Computed values

Task: estimate the PBEsol+SOC result for the (0001) surface of alpha-quartz germanium oxide (No. 152) (5.7 Å film).
Answer: electron affinity χ 6.05 eV